Simulation summary

Task: estimate the DFT-r2SCAN result for a neutral Sc vacancy in ScAgZn2 [Fm-3m] (32-atom cell).
Answer: mean outward shift of the defect site's first shell of neighbours -0.299 Å and largest shift of a host atom 0.299 Å

Q: What does DFT-r2SCAN give for a neutral Y vacancy (site 2 of 2) in Y3Pd12Ag [P4/mmm] (32-atom cell)?
A: The mean outward shift of the defect site's first shell of neighbours is -0.085 Å and the largest shift of a host atom is 0.169 Å.

Task: estimate the DFT-r2SCAN result for the neutral As vacancy (site 2 of 4) in monoclinic Ga5Al3As4Sb4 [Cm] (32-atom simulation cell).
Answer: mean outward shift of the defect site's first shell of neighbours -0.207 Å and largest shift of a host atom 0.932 Å

Q: What does DFT-r2SCAN give for a neutral Si-on-Fe antisite in CaFeNiSi2 [I-4m2] (45-atom cell)?
A: The mean outward shift of the defect site's first shell of neighbours is 0.124 Å and the largest shift of a host atom is 0.124 Å.

Task: estimate the DFT-r2SCAN result for a neutral P-on-Al antisite (site 2 of 2) in monoclinic In3GaAl2P6 [Cm] (36-atom simulation cell).
Answer: mean outward shift of the defect site's first shell of neighbours 0.048 Å and largest shift of a host atom 0.300 Å

Q: What does DFT-r2SCAN give for the neutral Au vacancy (site 6 of 7) in orthorhombic PdAu14In [Amm2] (32-atom simulation cell)?
A: The mean outward shift of the defect site's first shell of neighbours is -0.051 Å and the largest shift of a host atom is 0.082 Å.

Task: estimate the DFT-r2SCAN result for the neutral P vacancy in tetragonal Sr4SnP [P4/mmm] (24-atom simulation cell).
Answer: mean outward shift of the defect site's first shell of neighbours 0.106 Å and largest shift of a host atom 0.108 Å

Task: estimate the DFT-HSE06 result for a neutral Se-on-S antisite (site 4 of 5) in monoclinic Mg2Pb5S5Se2 [Cm] (42-atom simulation cell).
Answer: mean outward shift of the defect site's first shell of neighbours 0.058 Å and largest shift of a host atom 0.059 Å

Q: What does DFT-r2SCAN give for the neutral P vacancy (site 6 of 8) in rhombohedral ordered In0.375Al0.625P [R3m] (48-atom simulation cell)?
A: The mean outward shift of the defect site's first shell of neighbours is -0.118 Å and the largest shift of a host atom is 0.479 Å.

Task: estimate the DFT-r2SCAN result for the neutral Pd vacancy (site 1 of 2) in hexagonal HfFePd6 [P6_3/mmc] (32-atom simulation cell).
Answer: mean outward shift of the defect site's first shell of neighbours -0.033 Å and largest shift of a host atom 0.072 Å

Task: estimate the DFT-r2SCAN result for a neutral N vacancy (site 1 of 2) in Hf2TiMo3N6 [P1] (36-atom cell).
Answer: mean outward shift of the defect site's first shell of neighbours 0.042 Å and largest shift of a host atom 0.092 Å

Q: What does DFT-r2SCAN give for a neutral Pt vacancy (14-fold site) in Sc5IrPt4 [P4/mmm] (40-atom cell)?
A: The mean outward shift of the defect site's first shell of neighbours is -0.028 Å and the largest shift of a host atom is 0.183 Å.

Q: What does DFT-r2SCAN give for a neutral Y vacancy in YRuGa [P-6m2] (36-atom cell)?
A: The mean outward shift of the defect site's first shell of neighbours is -0.071 Å and the largest shift of a host atom is 0.206 Å.

Task: estimate the r2SCAN+rVV10 result for the neutral W vacancy (site 3 of 3) in monoclinic NbW3Se6Te2 [Pm] (24-atom simulation cell).
Answer: mean outward shift of the defect site's first shell of neighbours 0.004 Å and largest shift of a host atom 0.365 Å

Task: estimate the r2SCAN+rVV10 result for a neutral Mo-on-Te antisite (site 4 of 6) in trigonal TiMo3S2Te6 [P3m1] (36-atom simulation cell).
Answer: mean outward shift of the defect site's first shell of neighbours -0.110 Å and largest shift of a host atom 0.110 Å

Q: What does DFT-r2SCAN give for a neutral Pt-on-Ru antisite in tetragonal RuPt4Pd [P4/mmm] (54-atom simulation cell)?
A: The mean outward shift of the defect site's first shell of neighbours is 0.036 Å and the largest shift of a host atom is 0.083 Å.

Q: What does DFT-r2SCAN give for a neutral Zn vacancy in Cd3ZnS4 [Cc] (32-atom cell)?
A: The mean outward shift of the defect site's first shell of neighbours is 0.082 Å and the largest shift of a host atom is 0.161 Å.

Task: estimate the DFT-r2SCAN result for a neutral Ga-on-P antisite (site 3 of 5) in Ga4BP5 [R3m] (40-atom cell).
Answer: mean outward shift of the defect site's first shell of neighbours 0.085 Å and largest shift of a host atom 0.123 Å

Task: estimate the DFT-r2SCAN result for the neutral Mg vacancy (site 4 of 5) in anti-B-sesquioxide-type Mg3N2 (45-atom simulation cell).
Answer: mean outward shift of the defect site's first shell of neighbours 0.144 Å and largest shift of a host atom 0.267 Å

Q: What does DFT-r2SCAN give for the neutral Ga vacancy (site 2 of 2) in trigonal AgZn7Ga4 [P-3m1] (48-atom simulation cell)?
A: The mean outward shift of the defect site's first shell of neighbours is -0.046 Å and the largest shift of a host atom is 0.101 Å.

Task: estimate the DFT-r2SCAN result for the neutral Si vacancy in hexagonal YPd2Si [P6_3/mmc] (32-atom simulation cell).
Answer: mean outward shift of the defect site's first shell of neighbours 0.053 Å and largest shift of a host atom 0.103 Å

Q: What does DFT-HSE06 give for the neutral Se vacancy (site 3 of 4) in orthorhombic Mg2PbSnSe4 [Pmm2] (32-atom simulation cell)?
A: The mean outward shift of the defect site's first shell of neighbours is -0.049 Å and the largest shift of a host atom is 0.368 Å.

Task: estimate the DFT-r2SCAN result for a neutral Zn-on-Pd antisite in tetragonal Pd2AuZn3 [P4/mmm] (24-atom simulation cell).
Answer: mean outward shift of the defect site's first shell of neighbours 0.014 Å and largest shift of a host atom 0.150 Å

Q: What does DFT-r2SCAN give for the neutral Zr vacancy (site 4 of 4) in tetragonal ScZr9Al2 [P4/mmm] (24-atom simulation cell)?
A: The mean outward shift of the defect site's first shell of neighbours is -0.016 Å and the largest shift of a host atom is 0.230 Å.